Relaxed structures from a DFT study of Si on Hf's site near the interface of HfO2 on Si(001)

They can include metastable forms and reference structures, such as a clean host or a free molecule. Learned potentials proposed many of the starting structures, and made any amorphous part.

A periodic cell (H4Hf38O90Si105, charge -2), relaxed in r2SCAN:
237
Lattice="10.8885 0 0 0 10.8885 0 -0.3885 -0.5417 31.6355" pbc="T T T"
O 1.322 9.343 0.15
O 1.202 4.155 0.248
Si 7.628 8.367 0.398
Si 0.156 10.476 0.418
Si 5.336 10.687 0.439
Si 2.407 3.074 0.553
Si 7.425 3.173 0.742
Si 5.816 4.97 0.734
Si 10.875 5.188 0.659
Si 2.378 8.215 0.708
Si 1.232 1.313 1.684
Si 9.315 9.472 1.7
Si 6.518 1.322 1.837
Si 9.302 4.022 1.918
Si 3.967 4.104 1.94
Si 6.685 6.787 1.907
Si 3.913 9.493 1.899
Si 1.129 6.743 1.988
Si 8.006 -0.022 3.109
Si 10.716 2.599 3.143
Si 2.542 0.018 3.186
Si 5.272 8.116 3.238
Si 10.612 8.147 3.21
Si 5.207 2.646 3.283
Si 2.581 5.442 3.282
Si 8.05 5.466 3.295
Si 9.348 1.299 4.549
Si 1.181 4.012 4.535
Si 1.144 9.522 4.53
Si 6.658 9.514 4.532
Si 3.865 1.313 4.643
Si 6.623 4.054 4.575
Si 3.904 6.8 4.642
Si 9.372 6.8 4.67
Si 5.281 -0.043 5.919
Si 10.686 -0.035 5.928
Si 8.005 2.68 5.905
Si 10.751 5.397 5.928
Si 2.513 8.165 5.923
Si 7.979 8.165 5.945
Si 2.518 2.692 5.953
Si 5.264 5.414 5.951
Si 1.155 1.331 7.292
Si 6.635 1.327 7.289
Si 9.364 4.047 7.27
Si 3.893 4.053 7.313
Si 1.197 6.77 7.309
Si 6.626 6.794 7.294
Si 3.905 9.498 7.279
Si 9.341 9.503 7.318
Si 2.547 -0.02 8.609
Si 5.265 2.683 8.643
Si 10.704 2.7 8.642
Si 8.012 5.432 8.602
Si 5.247 8.13 8.637
Si 10.702 8.126 8.649
Si 7.982 -0.024 8.667
Si 2.554 5.42 8.677
Si 3.88 1.323 10.002
Si 9.356 1.35 10.009
Si 1.171 4.049 10.032
Si 6.647 4.086 9.958
Si 3.927 6.775 10.035
Si 9.349 6.758 10.021
Si 1.202 9.505 9.976
Si 6.594 9.492 10.018
Si 10.746 -0.011 11.321
Si 8.007 2.755 11.314
Si 7.943 8.091 11.347
Si 2.552 8.153 11.34
Si 5.219 -0.03 11.364
Si 2.537 2.675 11.378
Si 5.301 5.398 11.361
Si 10.718 5.422 11.393
Si 6.584 1.432 12.605
Si 9.349 9.493 12.587
Si 3.936 4.028 12.709
Si 1.245 6.78 12.718
Si 1.183 1.32 12.776
Si 9.346 4.067 12.766
Si 6.62 6.732 12.794
Si 3.869 9.486 12.766
Si 7.985 0.052 13.788
Si 10.688 8.152 13.945
Si -0.147 2.735 14.123
Si 5.277 2.687 14.093
Si 2.648 5.425 14.055
Si 5.209 8.089 14.113
Si 2.531 -0.038 14.164
Si 7.99 5.377 14.188
Si 6.667 9.604 15.134
Si 9.237 1.328 15.287
Si 1.295 4.103 15.446
Si 9.468 6.772 15.403
Si 1.103 9.43 15.433
Si 3.966 1.295 15.51
Si 6.574 4.029 15.58
Si 3.924 6.726 15.615
Si 8.111 8.361 16.401
Si 10.323 -0.26 16.563
Si 1.981 7.614 16.634
Si 5.541 -0.007 16.73
Si 7.662 2.3 16.741
Si 0.34 5.856 16.687
Si 2.866 2.939 16.779
Si 5.098 5.176 17.077
O 9.152 9.516 17.202
O 6.617 1.121 17.324
O 6.994 7.667 17.339
O 3.945 4.027 17.423
H 8.356 2.848 17.938
O 2.128 2.143 17.989
H 2.202 8.044 18.039
O 5.02 9.908 18
O 10.563 0.432 18.06
O -0.029 5.382 18.214
O 5.719 5.727 18.533
Hf 5.983 8.023 19.005
Hf 9.186 10.274 19.291
Hf 1.052 1.419 19.435
O 7.713 8.971 19.436
O 3.938 7.902 19.646
O 1.661 10.299 19.562
Hf 3.668 10.037 19.713
O 8.583 6.181 19.822
O 7.993 0.928 19.87
O 10.619 2.864 19.866
Hf 10.128 4.87 19.949
O 4.219 1.022 20.107
O 5.706 3.116 20.094
O 10.126 8.758 20.249
O 2.72 3.921 20.311
Hf 6.854 5.064 20.396
O 8.446 3.78 20.541
Si 4.25 3.588 20.682
O 5.509 9.753 20.669
O 10.386 0.367 20.78
Hf 6.149 0.927 20.772
O 6.527 7.138 20.755
O 4.771 5.145 21.101
Hf 8.445 7.87 21.157
O 1.849 1.663 21.292
Hf 9.186 2.022 21.346
Hf 3.375 6.815 21.274
O 0.588 5.246 21.398
Hf 0.826 9.631 21.451
O 1.52 7.678 21.58
O 2.93 9.978 21.675
O 7.697 9.883 21.895
O 7.284 1.981 22.156
O 4.082 2.927 22.215
Hf 1.689 3.629 22.178
O 9.229 6.248 22.34
O 6.9 4.985 22.477
O 4.466 7.739 22.456
O -0.253 2.852 22.584
O 5.276 0.481 22.681
Hf 3.21 0.83 22.673
O 10.169 8.663 22.774
Hf 5.813 9.188 22.774
O 3.035 5.402 22.903
Hf 0.221 6.71 22.951
O 7.501 7.946 23.238
O 0.987 -0.319 23.328
Hf 5.073 4.571 23.349
O 9.194 0.823 23.425
O 2.092 2.241 23.713
Hf 8.715 9.766 23.711
Hf 7.902 6.027 24
Hf 0.235 1.49 24.09
Hf 6.862 1.483 24.084
O 0.86 5.024 24.051
O 1.655 7.708 24.33
O 6.057 3.248 24.406
O 6.773 10.354 24.384
O 3.301 -0.26 24.478
O 5.782 6.023 24.541
O 9.946 6.661 24.803
O 5.049 8.641 24.78
Hf 2.607 5.966 24.943
O 3.73 4.25 25.123
O 8.56 4.425 25.22
Hf 1.656 9.577 25.254
O 0.269 2.862 25.548
O 5.171 1.34 25.606
O 8.907 9.627 25.703
O 0.747 0.414 25.811
O 8.021 1.508 25.795
Hf 10.531 4.806 25.762
O 7.683 7.061 25.835
Hf 4.751 10.294 25.919
Hf 5.713 7.298 26.127
Hf 4.402 2.973 26.463
O 3.679 6.851 26.453
O 1.432 5.655 26.55
Hf 9.442 7.778 26.57
O 0.378 8.699 26.719
O 3.053 9.521 26.798
Hf 7.819 3.288 26.867
O 5.96 4.18 26.91
O 6.25 9.231 27.065
Hf 8.02 -0.136 27.323
Hf 0.492 1.828 27.375
O 2.527 2.699 27.362
O 9.796 3.388 27.365
O 9.914 5.999 27.501
O 9.832 0.503 27.879
O 4.504 0.343 27.966
O 7.107 1.698 28.039
Hf 2.388 6.697 28.118
O 6.151 6.746 28.123
O 8.923 8.902 28.21
O 1.444 0.232 28.568
O 7.851 4.332 28.745
O 3.71 5.293 28.658
Hf -0.058 9.728 28.717
O 4.756 2.952 28.774
Hf 3.134 9.953 28.85
Hf 5.884 4.899 28.9
Hf 10.127 4.645 29.029
O 1.648 8.477 29.001
O 0.553 2.994 29.098
O 6.949 -0.444 29.216
Hf 2.522 3.638 29.18
O 1.236 5.394 29.173
O 4.35 8.397 29.184
Hf 6.348 8.486 29.223
Hf 5.661 1.17 29.322
O 7.482 7.349 30.494
O 10.215 10.244 30.524
O 4.403 -0.084 30.624
O 2.791 2.433 30.745
O 5.365 4.865 30.8
H 7.213 2.299 30.878
O 9.798 5.132 30.908
H 2.643 6.999 31.181
O 6.055 8.989 31.545

A periodic cell (H4Hf38O90Si105), relaxed in r2SCAN:
237
Lattice="10.8885 0 0 0 10.8885 0 -0.3885 -0.5417 31.6355" pbc="T T T"
O 1.338 9.358 0.158
O 1.194 4.152 0.257
Si 7.644 8.384 0.386
Si 0.159 10.479 0.399
Si 5.36 10.703 0.434
Si 2.412 3.081 0.523
Si 10.871 5.193 0.634
Si 7.437 3.183 0.723
Si 5.822 4.98 0.713
Si 2.393 8.22 0.687
Si 1.236 1.322 1.662
Si 9.325 9.483 1.695
Si 6.533 1.341 1.834
Si 9.301 4.032 1.906
Si 3.97 4.113 1.919
Si 6.691 6.798 1.889
Si 3.925 9.5 1.881
Si 1.133 6.75 1.961
Si 8.01 -0.012 3.106
Si 10.723 2.611 3.13
Si 2.546 0.023 3.166
Si 5.28 8.127 3.227
Si 10.625 8.156 3.198
Si 5.213 2.664 3.274
Si 2.581 5.449 3.265
Si 8.048 5.474 3.284
Si 9.351 1.315 4.533
Si 1.183 4.024 4.521
Si 1.152 9.532 4.514
Si 6.66 9.525 4.523
Si 3.868 1.324 4.618
Si 6.623 4.07 4.566
Si 3.904 6.812 4.619
Si 9.375 6.81 4.648
Si 5.283 -0.032 5.913
Si 10.693 -0.026 5.917
Si 2.518 2.704 5.942
Si 7.999 2.698 5.9
Si 5.262 5.424 5.946
Si 10.75 5.407 5.923
Si 2.512 8.179 5.917
Si 7.98 8.177 5.939
Si 1.156 1.344 7.282
Si 6.631 1.343 7.283
Si 3.889 4.065 7.304
Si 9.358 4.063 7.265
Si 1.192 6.785 7.302
Si 6.623 6.807 7.284
Si 3.901 9.514 7.271
Si 9.342 9.516 7.308
Si 2.54 -0.008 8.616
Si 10.705 2.715 8.642
Si 8.001 5.442 8.61
Si 5.245 8.149 8.639
Si 7.979 -0.013 8.669
Si 5.262 2.7 8.651
Si 2.546 5.43 8.68
Si 10.698 8.143 8.657
Si 3.874 1.339 10.006
Si 9.354 1.365 10.006
Si 1.165 4.061 10.034
Si 6.638 4.101 9.97
Si 3.921 6.791 10.03
Si 9.337 6.774 10.02
Si 1.197 9.519 9.983
Si 6.59 9.506 10.017
Si 10.74 0.006 11.34
Si 8.006 2.769 11.326
Si 5.216 -0.019 11.376
Si 2.528 2.693 11.394
Si 5.287 5.418 11.379
Si 10.703 5.432 11.403
Si 7.93 8.108 11.365
Si 2.546 8.165 11.354
Si 6.583 1.447 12.612
Si 9.339 9.51 12.601
Si 3.914 4.057 12.726
Si 1.221 6.799 12.723
Si 1.175 1.34 12.792
Si 9.333 4.084 12.782
Si 6.603 6.754 12.813
Si 3.864 9.497 12.775
Si 7.972 0.066 13.822
Si 10.677 8.169 13.981
Si 5.278 2.721 14.104
Si -0.159 2.755 14.147
Si 2.61 5.441 14.094
Si 5.19 8.108 14.149
Si 2.528 -0.028 14.18
Si 7.975 5.396 14.211
Si 6.657 9.617 15.166
Si 9.231 1.351 15.307
Si 9.451 6.783 15.434
Si 3.965 1.322 15.495
Si 1.26 4.115 15.494
Si 1.107 9.443 15.458
Si 6.562 4.06 15.607
Si 3.885 6.746 15.643
Si 8.103 8.378 16.439
Si 10.329 -0.234 16.587
Si 5.532 0.043 16.746
Si 1.945 7.621 16.688
Si 7.668 2.34 16.773
Si 2.848 2.923 16.793
Si 0.294 5.856 16.768
Si 5.057 5.195 17.108
O 9.163 9.53 17.203
O 6.614 1.164 17.324
O 3.926 4.018 17.414
O 6.968 7.696 17.352
O 2.146 2.063 17.969
H 8.363 2.882 17.968
O 4.985 10.002 18.015
O 10.564 0.465 18.066
H 2.157 8.051 18.089
O -0.088 5.399 18.281
O 5.656 5.767 18.541
Hf 5.969 8.05 19.04
Hf 9.219 10.278 19.304
O 7.702 9.017 19.438
Hf 1.046 1.453 19.48
O 1.66 10.312 19.546
O 3.902 7.974 19.62
Hf 3.641 10.032 19.722
O 8.497 6.189 19.811
O 8.044 0.951 19.872
O 10.631 2.902 19.902
Hf 10.063 4.91 20.052
O 4.241 1.197 20.159
O 5.754 3.09 20.153
O 10.125 8.752 20.242
O 2.795 3.656 20.256
Hf 6.737 5.029 20.438
Si 4.177 2.868 20.556
O 8.426 3.778 20.59
O 5.474 9.779 20.646
O 10.4 0.374 20.775
O 6.488 7.188 20.769
Hf 6.299 0.807 20.853
Hf 8.435 7.842 21.126
O 4.797 5.24 21.199
O 1.835 1.572 21.346
Hf 3.435 6.775 21.267
Hf 9.221 2.04 21.39
O 0.668 5.224 21.382
Hf 0.843 9.623 21.465
O 1.527 7.685 21.568
O 2.951 9.993 21.651
O 7.617 9.974 21.898
O 7.313 1.929 22.214
O 4.068 2.804 22.239
Hf 1.742 3.599 22.157
O 9.278 6.221 22.256
O 6.936 4.928 22.492
O 4.404 7.793 22.478
O -0.22 2.86 22.598
O 5.258 0.418 22.726
Hf 3.18 0.765 22.797
O 10.177 8.678 22.763
Hf 5.796 9.162 22.827
O 2.999 5.386 22.881
Hf 0.253 6.708 22.928
Hf 5.028 4.554 23.244
O 7.532 7.944 23.185
O 1.061 -0.327 23.34
O 9.271 0.784 23.393
O 2.098 2.243 23.749
Hf 8.712 9.768 23.699
O 0.85 5.023 24.048
Hf 7.899 6.003 23.973
Hf 0.249 1.477 24.103
Hf 6.8 1.466 24.132
O 1.645 7.704 24.328
O 5.958 3.214 24.419
O 6.787 10.325 24.431
O 3.308 -0.317 24.546
O 5.777 5.999 24.482
O 9.93 6.653 24.767
O 5.064 8.609 24.799
Hf 2.593 5.951 24.927
O 3.702 4.252 25.068
O 8.548 4.412 25.2
Hf 1.651 9.541 25.292
O 5.165 1.286 25.632
O 0.258 2.848 25.553
Hf 10.523 4.795 25.737
O 8.953 9.623 25.682
O 0.751 0.391 25.82
O 8.029 1.511 25.772
O 7.677 7.045 25.801
Hf 4.764 10.245 25.977
Hf 5.707 7.227 26.104
Hf 4.423 2.992 26.379
O 3.671 6.823 26.442
O 1.416 5.64 26.538
Hf 9.429 7.76 26.546
O 0.388 8.654 26.752
O 3.054 9.461 26.84
Hf 7.821 3.29 26.862
O 5.959 4.202 26.884
O 6.27 9.194 27.071
Hf 8.032 -0.142 27.301
O 2.546 2.691 27.325
Hf 0.501 1.817 27.372
O 9.791 3.376 27.364
O 9.9 5.985 27.479
O 9.835 0.489 27.872
O 4.501 0.302 27.98
O 7.104 1.691 28.007
Hf 2.357 6.687 28.09
O 6.154 6.732 28.112
O 8.914 8.888 28.189
O 1.443 0.214 28.573
O 3.7 5.302 28.648
O 7.837 4.32 28.741
Hf -0.058 9.708 28.7
O 4.762 2.951 28.755
Hf 5.874 4.889 28.881
Hf 3.131 9.926 28.876
Hf 10.133 4.636 29.007
O 1.653 8.457 29.03
O 0.569 2.987 29.085
Hf 2.543 3.63 29.134
O 6.963 -0.439 29.203
O 1.228 5.384 29.16
O 4.399 8.425 29.241
Hf 6.384 8.482 29.187
Hf 5.661 1.164 29.292
O 7.507 7.362 30.495
O 10.202 10.225 30.514
O 4.419 -0.048 30.65
O 2.798 2.447 30.729
O 5.355 4.873 30.791
H 7.251 2.301 30.874
O 9.787 5.128 30.893
H 2.66 6.997 31.171
O 6.091 9.018 31.576

A periodic cell (H4Hf38O90Si105, charge -1, net moment 1 μB), relaxed in r2SCAN:
237
Lattice="10.8885 0 0 0 10.8885 0 -0.3885 -0.5417 31.6355" pbc="T T T"
O 1.327 9.347 0.155
O 1.196 4.153 0.26
Si 7.634 8.373 0.397
Si 0.156 10.475 0.412
Si 5.346 10.696 0.436
Si 2.406 3.075 0.547
Si 7.432 3.177 0.737
Si 5.819 4.974 0.727
Si 10.87 5.189 0.654
Si 2.384 8.216 0.701
Si 1.231 1.314 1.68
Si 9.319 9.476 1.702
Si 6.524 1.33 1.841
Si 9.3 4.025 1.92
Si 3.968 4.107 1.936
Si 6.686 6.791 1.904
Si 3.918 9.496 1.893
Si 1.131 6.746 1.981
Si 8.005 -0.02 3.115
Si 10.718 2.602 3.146
Si 2.543 0.018 3.183
Si 5.275 8.121 3.239
Si 10.618 8.15 3.212
Si 5.21 2.654 3.286
Si 2.58 5.443 3.281
Si 8.047 5.468 3.298
Si 9.348 1.304 4.548
Si 1.182 4.015 4.536
Si 1.148 9.524 4.53
Si 6.658 9.516 4.535
Si 3.866 1.316 4.638
Si 6.622 4.06 4.579
Si 3.904 6.804 4.637
Si 9.373 6.802 4.666
Si 5.282 -0.041 5.923
Si 10.689 -0.034 5.93
Si 8.001 2.686 5.91
Si 10.751 5.399 5.932
Si 2.512 8.169 5.927
Si 7.979 8.168 5.949
Si 2.517 2.696 5.955
Si 5.263 5.416 5.956
Si 1.155 1.335 7.294
Si 6.633 1.331 7.293
Si 3.891 4.056 7.316
Si 9.362 4.051 7.274
Si 1.195 6.774 7.313
Si 6.625 6.797 7.296
Si 3.903 9.503 7.282
Si 9.341 9.506 7.32
Si 2.544 -0.017 8.617
Si 10.704 2.703 8.648
Si 8.008 5.433 8.61
Si 5.247 8.135 8.644
Si 7.98 -0.023 8.674
Si 5.264 2.688 8.651
Si 2.55 5.421 8.685
Si 10.701 8.13 8.658
Si 3.878 1.327 10.008
Si 9.355 1.353 10.013
Si 1.169 4.051 10.038
Si 6.645 4.089 9.967
Si 3.925 6.778 10.039
Si 9.345 6.761 10.025
Si 1.2 9.508 9.982
Si 6.592 9.494 10.023
Si 10.745 -0.007 11.332
Si 8.006 2.757 11.324
Si 2.55 8.157 11.348
Si 5.218 -0.029 11.373
Si 2.533 2.679 11.388
Si 5.297 5.401 11.371
Si 10.713 5.422 11.401
Si 7.938 8.094 11.358
Si 6.584 1.433 12.613
Si 9.346 9.496 12.595
Si 3.929 4.035 12.718
Si 1.236 6.786 12.722
Si 1.18 1.324 12.787
Si 9.341 4.069 12.776
Si 6.614 6.735 12.804
Si 3.865 9.488 12.775
Si 7.982 0.053 13.807
Si 10.684 8.155 13.964
Si -0.152 2.739 14.137
Si 5.274 2.693 14.105
Si 2.638 5.432 14.07
Si 5.203 8.093 14.128
Si 2.529 -0.036 14.179
Si 7.985 5.379 14.202
Si 6.665 9.602 15.147
Si 9.237 1.331 15.303
Si 9.461 6.773 15.42
Si 1.105 9.431 15.45
Si 3.964 1.3 15.519
Si 1.288 4.105 15.459
Si 6.571 4.031 15.595
Si 3.916 6.732 15.63
Si 8.104 8.36 16.424
Si 10.321 -0.26 16.585
Si 5.536 -0.005 16.745
Si 0.332 5.853 16.712
Si 1.975 7.615 16.661
Si 7.661 2.302 16.762
Si 2.859 2.937 16.794
Si 5.091 5.179 17.094
O 9.148 9.516 17.21
O 6.614 1.123 17.33
O 6.975 7.668 17.344
O 3.936 4.03 17.428
O 2.119 2.133 17.99
H 8.351 2.85 17.959
O 5.009 9.912 18.003
O 10.554 0.435 18.074
H 2.188 8.04 18.067
O -0.03 5.378 18.233
O 5.71 5.727 18.542
Hf 5.977 8.024 19.027
Hf 9.181 10.274 19.311
O 7.715 8.963 19.436
Hf 1.051 1.421 19.456
O 3.933 7.901 19.649
O 1.655 10.298 19.566
Hf 3.66 10.036 19.726
O 8.573 6.174 19.817
O 7.987 0.93 19.876
O 10.614 2.863 19.876
Hf 10.12 4.869 19.973
O 4.212 1.021 20.111
O 5.703 3.11 20.094
O 10.128 8.753 20.249
O 2.715 3.899 20.315
Hf 6.85 5.059 20.407
O 8.442 3.777 20.556
Si 4.247 3.577 20.686
O 5.511 9.749 20.665
O 10.383 0.365 20.791
Hf 6.143 0.929 20.775
O 6.525 7.136 20.767
O 4.765 5.136 21.102
Hf 8.451 7.864 21.161
O 1.843 1.652 21.308
Hf 3.372 6.81 21.28
Hf 9.182 2.018 21.362
O 0.596 5.242 21.405
Hf 0.823 9.623 21.458
O 1.519 7.673 21.583
O 2.925 9.975 21.681
O 7.707 9.872 21.889
O 7.275 1.979 22.161
O 4.084 2.917 22.221
Hf 1.689 3.624 22.191
O 9.231 6.232 22.33
O 6.896 4.976 22.481
O 4.462 7.738 22.458
O -0.254 2.849 22.592
O 5.275 0.469 22.682
Hf 3.21 0.824 22.684
O 10.165 8.65 22.769
Hf 5.819 9.178 22.773
O 3.035 5.396 22.906
Hf 0.22 6.703 22.954
O 7.506 7.939 23.239
O 0.974 -0.334 23.34
O 9.19 0.823 23.422
Hf 5.071 4.56 23.355
O 2.091 2.232 23.724
Hf 8.719 9.763 23.71
Hf 7.9 6.02 24
Hf 0.234 1.482 24.097
Hf 6.859 1.476 24.088
O 0.861 5.015 24.052
O 1.65 7.701 24.334
O 6.058 3.243 24.42
O 6.781 10.346 24.379
O 3.293 -0.27 24.484
O 5.778 6.019 24.539
O 9.941 6.653 24.8
O 5.051 8.638 24.778
Hf 2.605 5.96 24.943
O 3.727 4.243 25.122
O 8.558 4.418 25.217
Hf 1.65 9.569 25.258
O 5.169 1.329 25.599
O 0.265 2.854 25.552
O 8.915 9.622 25.701
O 0.744 0.406 25.819
O 8.023 1.503 25.794
Hf 10.527 4.797 25.759
O 7.679 7.052 25.835
Hf 4.748 10.287 25.919
Hf 5.709 7.292 26.124
Hf 4.4 2.964 26.458
O 1.426 5.645 26.548
O 3.674 6.846 26.454
Hf 9.435 7.771 26.569
O 0.378 8.686 26.732
O 3.053 9.51 26.803
Hf 7.812 3.287 26.861
O 5.952 4.18 26.91
O 6.253 9.23 27.061
Hf 8.019 -0.136 27.317
Hf 0.487 1.822 27.378
O 2.523 2.695 27.36
O 9.788 3.381 27.366
O 9.91 5.991 27.498
O 9.83 0.495 27.882
O 4.498 0.345 27.961
O 7.1 1.7 28.031
Hf 2.368 6.688 28.11
O 6.148 6.747 28.122
O 8.914 8.893 28.21
O 1.441 0.226 28.573
O 7.843 4.331 28.743
O 3.699 5.297 28.662
Hf -0.059 9.72 28.711
O 4.748 2.954 28.774
Hf 3.133 9.945 28.845
Hf 5.877 4.9 28.892
Hf 10.116 4.638 29.024
O 1.654 8.47 29.008
O 0.548 2.99 29.1
O 6.951 -0.438 29.213
Hf 2.518 3.637 29.172
O 1.224 5.389 29.174
O 4.377 8.424 29.21
Hf 6.368 8.489 29.211
Hf 5.654 1.17 29.31
O 7.491 7.354 30.499
O 10.208 10.234 30.522
O 4.411 -0.062 30.637
O 2.788 2.437 30.745
O 5.362 4.867 30.798
H 7.232 2.3 30.881
O 9.788 5.129 30.909
H 2.65 6.997 31.18
O 6.072 9.003 31.562

A periodic cell (H4Hf38O90Si105), relaxed in r2SCAN:
237
Lattice="10.8885 0 0 0 10.8885 0 -0.3885 -0.5417 31.6355" pbc="T T T"
O 1.337 9.391 0.168
O 1.169 4.189 0.264
Si 7.627 8.42 0.385
Si 0.132 10.483 0.401
Si 5.348 10.737 0.425
Si 2.373 3.104 0.536
Si 10.827 5.218 0.604
Si 7.424 3.206 0.72
Si 5.813 5.007 0.685
Si 2.385 8.245 0.694
Si 1.202 1.343 1.665
Si 9.308 9.501 1.714
Si 6.515 1.371 1.839
Si 3.957 4.141 1.905
Si 9.28 4.061 1.911
Si 1.103 6.773 1.946
Si 6.673 6.823 1.881
Si 3.916 9.532 1.883
Si 7.996 0.019 3.115
Si 10.704 2.64 3.14
Si 2.53 0.051 3.17
Si 5.27 8.155 3.23
Si 10.615 8.178 3.21
Si 5.2 2.7 3.275
Si 2.563 5.477 3.254
Si 8.03 5.505 3.288
Si 9.338 1.343 4.547
Si 1.176 4.052 4.528
Si 1.143 9.557 4.526
Si 6.651 9.551 4.533
Si 3.857 1.355 4.623
Si 6.61 4.1 4.576
Si 3.889 6.837 4.619
Si 9.363 6.834 4.659
Si 5.275 -0.002 5.923
Si 10.686 0.003 5.932
Si 7.989 2.729 5.916
Si 10.744 5.434 5.936
Si 2.507 8.206 5.93
Si 2.513 2.736 5.955
Si 5.25 5.454 5.957
Si 7.975 8.207 5.954
Si 1.154 1.374 7.298
Si 6.626 1.369 7.302
Si 3.886 4.093 7.327
Si 9.354 4.09 7.282
Si 1.188 6.813 7.321
Si 6.617 6.835 7.297
Si 3.899 9.541 7.286
Si 9.339 9.544 7.33
Si 2.541 0.022 8.634
Si 8.002 5.476 8.626
Si 7.978 0.017 8.695
Si 5.264 2.728 8.676
Si 10.704 2.742 8.663
Si 2.543 5.461 8.708
Si 5.246 8.177 8.659
Si 10.7 8.174 8.682
Si 3.878 1.362 10.033
Si 9.361 1.392 10.037
Si 6.65 4.131 9.991
Si 9.339 6.803 10.048
Si 6.594 9.526 10.044
Si 1.202 9.553 10.009
Si 1.16 4.09 10.062
Si 3.922 6.825 10.061
Si -0.139 0.032 11.379
Si 5.221 -0.003 11.406
Si 2.525 2.716 11.417
Si 8.026 2.81 11.356
Si 5.3 5.448 11.4
Si 10.705 5.465 11.44
Si 7.941 8.138 11.403
Si 2.55 8.207 11.39
Si 6.607 1.465 12.615
Si 9.358 9.531 12.648
Si 3.919 4.084 12.735
Si 1.183 1.371 12.839
Si 9.352 4.116 12.842
Si 1.222 6.842 12.757
Si 6.615 6.774 12.849
Si 3.867 9.527 12.832
Si 8.006 0.117 13.848
Si 5.276 2.72 14.087
Si 2.628 5.479 14.102
Si 10.688 8.193 14.053
Si 2.529 0.011 14.246
Si -0.126 2.791 14.218
Si 5.211 8.126 14.19
Si 7.984 5.429 14.274
Si 6.682 9.658 15.161
Si 9.263 1.378 15.368
Si 4.012 1.362 15.543
Si 1.313 4.194 15.55
Si 9.465 6.805 15.526
Si 1.111 9.483 15.536
Si 6.55 4.01 15.6
Si 3.879 6.752 15.684
Si 8.112 8.44 16.465
Si 10.339 -0.189 16.697
Si 5.546 0.026 16.777
Si 7.666 2.333 16.82
Si 1.969 7.661 16.757
Si 2.849 2.928 16.86
Si 0.327 5.892 16.869
Si 5.129 5.2 17.105
O 9.141 9.593 17.237
O 6.892 7.773 17.277
O 6.62 1.152 17.373
O 2.037 2.009 17.875
O 3.959 3.998 17.875
H 8.325 2.924 18.009
O 4.987 9.938 17.988
O 10.541 0.495 18.176
H 2.229 8.084 18.151
O 0.027 5.381 18.377
O 5.88 5.756 18.43
Hf 6.012 8.116 19.037
O 7.803 8.9 19.374
Hf 9.168 10.324 19.404
Hf 1.155 1.506 19.582
O 1.66 10.345 19.579
Si 4.1 3.812 19.704
O 8.57 6.128 19.708
O 3.981 7.958 19.651
Hf 3.642 10.034 19.772
O 7.93 0.974 19.914
O 10.603 2.855 19.933
O 5.618 3.174 19.891
O 4.158 1.032 19.991
O 2.612 3.396 20.14
Hf 10.126 4.863 20.139
O 10.236 8.755 20.132
Hf 6.829 5.086 20.323
O 4.405 5.239 20.432
O 8.405 3.785 20.569
O 5.618 9.832 20.604
Hf 6.045 1.112 20.711
O 6.557 7.137 20.732
O 10.375 0.372 20.859
Hf 8.589 7.784 21.076
Hf 3.433 6.86 21.306
Hf 9.167 2.04 21.398
O 0.837 5.16 21.395
Hf 0.82 9.593 21.439
O 1.805 1.492 21.501
O 1.57 7.658 21.553
O 7.987 9.753 21.747
O 2.914 9.978 21.722
O 7.189 2.086 22.131
O 9.341 5.99 22.142
Hf 1.869 3.532 22.263
O 6.671 4.971 22.358
O 4.581 7.796 22.434
O 4.035 2.812 22.458
O 5.348 0.412 22.645
O -0.204 2.854 22.61
O 10.174 8.409 22.57
Hf 6.016 9.148 22.644
Hf 3.3 0.818 22.778
O 3.239 5.356 22.882
Hf 0.305 6.592 22.901
O 7.638 7.831 23.128
O 9.1 0.926 23.358
Hf 5.083 4.253 23.449
O 0.53 10.331 23.471
Hf 8.981 9.767 23.577
O 2.068 2.097 23.841
Hf 7.85 5.953 23.899
Hf 6.934 1.358 24.008
O 0.988 4.923 24.022
Hf 0.196 1.468 24.112
O 7.029 10.241 24.165
O 1.674 7.609 24.314
O 3.147 -0.386 24.472
O 5.761 5.93 24.52
O 6.317 3.189 24.595
O 9.962 6.582 24.694
O 5.142 8.691 24.729
Hf 2.698 5.888 24.917
O 8.598 4.396 25.115
O 3.745 4.091 25.168
Hf 1.528 9.486 25.277
O 5.1 1.227 25.458
O 0.237 2.814 25.565
O 9.044 9.561 25.588
O 8.075 1.404 25.748
Hf 10.545 4.761 25.698
O 7.679 6.995 25.723
O 0.717 0.369 25.859
Hf 4.628 10.226 25.906
Hf 5.714 7.269 26.032
O 3.695 6.832 26.422
Hf 4.358 2.799 26.547
O 1.448 5.6 26.487
Hf 9.405 7.72 26.484
Hf 7.709 3.265 26.672
O 0.39 8.549 26.788
O 2.984 9.456 26.827
O 5.84 4.143 26.91
O 6.272 9.28 26.988
Hf 7.979 -0.153 27.21
O 9.675 3.305 27.319
Hf 0.406 1.78 27.392
O 2.459 2.659 27.387
O 9.891 5.93 27.397
O 4.406 0.4 27.91
O 9.773 0.426 27.888
O 6.954 1.685 27.857
Hf 2.282 6.671 28.05
O 6.152 6.765 28.048
O 8.843 8.821 28.129
O 1.371 0.184 28.601
O 7.783 4.337 28.645
O 3.626 5.322 28.669
Hf -0.11 9.664 28.703
O 4.694 2.952 28.799
Hf 5.83 4.916 28.827
Hf 9.985 4.592 28.944
Hf 3.096 9.927 28.851
O 1.658 8.447 29.043
O 0.458 2.988 29.086
O 1.133 5.388 29.11
Hf 6.445 8.508 29.129
O 6.957 -0.401 29.167
Hf 2.43 3.659 29.158
O 4.467 8.53 29.208
Hf 5.622 1.164 29.26
O 7.507 7.405 30.494
O 10.142 10.166 30.514
O 4.405 -0.009 30.644
O 2.725 2.458 30.729
O 5.375 4.899 30.763
H 7.242 2.312 30.873
O 9.729 5.1 30.856
H 2.656 7.023 31.18
O 6.094 9.065 31.591
